Simulation summary

DFT-LDA gives a neutral yttrium-site vacancy in In<sub>4</sub>Y<sub>3</sub> [#148] (Y-rich case, periodic cell with 28 atoms) (remark: doubtful: it includes the strain energy of another functional's geometry) a defect formation energy of 1.9 eV.

vdW-DF-cx gives a palladium dopant on a magnesium site in magnesium aluminium oxide [#141] (1 out of 4) (remark: doubtful: it includes the strain energy of another functional's geometry) a substitution energy of 7.3 eV.

r2SCAN meta-GGA gives In<sub>6</sub>N<sub>2</sub>P<sub>3</sub>As [#156] a lattice constant a of 3.982 Å and a lattice constant c of 19.73 Å.

HSE06 hybrid DFT gives Sn substituting for Al (5-fold site) in Ca2Pt4Al3Si [P-4m2] (1 in 12) a substitution energy of 0.9 eV.

PET-OMat-S (machine-learned potential) gives IrSiTe [#14] a bulk modulus of 131 GPa.

mBEEF gives a neutral B vacancy (4-fold site) in CeNiB4 [I4/mmm] (24-atom cell) a density of states within about 0.4 eV of the Fermi level of 1.021 states/eV per atom.

HSE06 hybrid DFT gives a RhTa(001) slab [#10] (4.5 Å slab) a density of states within about 0.2 eV of the Fermi level of 0.974 states/eV per atom.

HSE06 hybrid DFT predicts that P substituting for In in wolframite-type InVO4 [P2/c] (1 in 4) (remark: doubtful: it includes the strain energy of another functional's geometry) has a substitution energy of -2.5 eV.

DFT (PBEsol) gives a niobium dopant on a hafnium site in CuPd<sub>2</sub>Hf [#59] (1 out of 8) a substitution energy of 1.2 eV.

MACE-MPA-0 (machine-learned potential) gives Ga<sub>2</sub>Au<sub>8</sub>Sc [#2] a volume of 18 Å³ per atom.

BEEF-vdW predicts that a CuNi<sub>3</sub>(11-20) slab [#166] (7.4 Å slab) has a density of states within about 0.2 eV of the Fermi level of 1.340 states/eV per atom, a spin polarisation near the Fermi level of -78.05 % and a largest spin moment on one atom of 0.746 μB.

DFT-LDA gives an InTi<sub>2</sub>N(11-20) slab [#160] (6.1 Å slab) (remark: doubtful: it includes the strain energy of another functional's geometry) a surface energy of 2.1 J/m².

r2SCAN+SOC predicts that a Pb<sub>3</sub>Yb(111) slab [#221] (5.6 Å slab) (remark: doubtful: it includes the strain energy of another functional's geometry) has a surface energy of 0.5 J/m².

r2SCAN+rVV10 gives neutral oxygen in an interstitial position in GaB<sub>2</sub>P<sub>3</sub> [#8] (cell size N<sub>atoms</sub> = 24) a theoretical widest gap near the Fermi level of 0.478 eV and a theoretical gap between filled and empty levels of 0.478 eV.

PET-MAD-S 1.6 (machine-learned potential) gives ZrMgLi<sub>2</sub>SeS<sub>3</sub> [#6] a volume of 19 Å³ per atom.

DFT (PBEsol) predicts that a lithium dopant on a palladium site (10-fold site) in Pd<sub>6</sub>Ca<sub>2</sub>Sb [#12] (1 out of 24) has a substitution energy of 0.0 eV.

EAM (force field) gives an Al<sub>5</sub>CoTaTi<sub>3</sub>(110) slab [#99] (7.9 Å slab) a surface energy of 1.2 J/m².

r2SCAN meta-GGA predicts that a GaKPo<sub>2</sub>(101) slab [#140] (5.5 Å slab) has an ionization potential of 4.4 eV.

HSE06 hybrid DFT gives a silver dopant on a zinc site in SnZnRhRu [#216] (1 out of 8) a density of states within about 0.4 eV of the Fermi level of 0.267 states/eV per atom.

DFT (PBEsol) gives In<sub>4</sub>SrBaO<sub>8</sub> [#6] a volume of 15 Å³ per atom.

DFT-LDA gives a NiCo(11-20) slab [#187] (4.9 Å slab) a work function of 4.8 eV.

HSE06 hybrid DFT gives an arsenic dopant on a selenium site in Hg<sub>2</sub>CdS<sub>2</sub>Se [#36] (1 out of 6) a theoretical widest gap near the Fermi level of 0.671 eV and a theoretical gap between filled and empty levels of 0.000 eV.

PET-MAD-S 1.6 (machine-learned potential) gives a neutral rhodium-site vacancy in PtRhYSi<sub>2</sub> [#119] (25-atom supercell, elemental reference states) a defect formation energy of 2.0 eV.

HISS gives Mn substituting for Pd (10-fold site) in a sheet of Pd5SnSe2 (1 in 20) a theoretical gap between filled and empty levels of 0.000 eV and a largest spin moment on one atom of 4.357 μB.